compound	space group	method	density of states within about 0.4 eV of the Fermi level [states/eV per atom]
orthorhombic sodium lithium selenide (NaLi2Se9)	Imm2	PBEsol+D3(BJ)	0.298